formula; symmetry; case; functional; remark; result
Y3Al; Pm-3m; -; PET-OMAD-S (machine-learned potential); -; "Hill shear modulus 36.82 GPa; Young's modulus E in the Hill approximation 88.26 GPa; elastic modulus C11 87.12 GPa; elastic modulus C12 29.60 GPa; elastic modulus C44 43.44 GPa; isotropic Poisson ratio (VRH) 0.198"
MoBr6; R-3; -; HSE06; -; computed bandgap 0.79 eV
hexagonal Ba2LiAuAs2; P-6m2, no. 187; (10-10) in-plane biaxial strain of -1%; r²SCAN; -; lowest optical phonon frequency at Γ (imaginary shown as negative) 65.22 1/cm
trigonal K3YV2O8; P-3m1, no. 164; -; HSE06; -; computed bandgap 5.10 eV
SrKTlO2; C2/m; -; optB88-vdW; doubtful: it includes the strain energy of another functional's geometry; energy relative to the composition-weighted average of SrTl2O2 and SrK2O2 in their R-3m forms -135.6 meV/atom
Al5As3Sb2; R3m; on the lattice of Ga5As3Sb2; rev-vdW-DF2; -; computed lowest direct bandgap 0.624 eV
tetragonal ordered LiIn0.5Ga0.5Se2; I-4, no. 82; -; PET-OMat-S+D3(BJ) (machine-learned potential); -; V/N 24.2 Å³/atom
orthorhombic ordered Ta1.5Nb2.5Au; Amm2, no. 38; -; r²SCAN; -; "lattice parameter a 3.473 Å; b-axis lattice constant 4.433 Å; unit cell dimension c 23.13 Å; density 13.07 g/cm³; average nearest-neighbor distance 2.816 Å; shortest bond length from Nb to its first coordination sphere 2.816 Å"
monoclinic LuCuSe2; C2/m, no. 12; -; r²SCAN; -; V/N 22.3 Å³/atom
cubic Ta3W; Pm-3n, no. 223; -; HSE06; -; V/N 17.8 Å³/atom
tetragonal La4Pd2Zn2BC; I4/mmm, no. 139; -; PBEsol; without LO-TO splitting; highest-frequency Γ mode without LO–TO splitting 804 1/cm
CsKZnSiTe4; I222; -; PBEsol; doubtful; static dielectric constant 10.9
tetragonal Ti2ZnIn; P4/mmm, no. 123; -; PET-MAD-S 1.6 (machine-learned potential); -; ΔH_f -0.24 eV/atom
white tin (Sn); -; +1% [001] uniaxial strain, lateral dimensions fixed; HSE06; -; "near-Fermi-level density of states (DOS, window half-width ≈ 0.2 eV) 0.417 states/eV per atom; mean Fermi velocity ⟨v_F⟩ 14.25 10⁵ m/s; energy relative to the unstrained structure 0.764 meV/atom; uniaxial stress (tension positive) 0.965 GPa"
Cd4SSe2Te; R3m; -1% biaxial strain in the (10-10) plane; BEEF-vdW; -; V/N 30.8 Å³/atom
trigonal In4N2PSb; P3m1, no. 156; (0001) in-plane biaxial strain of -1%; r²SCAN; doubtful: the k-mesh, or the interpolation on it, may be too coarse; "unit cell dimension c 13.37 Å; largest In–ligand distance in the first coordination shell 2.726 Å"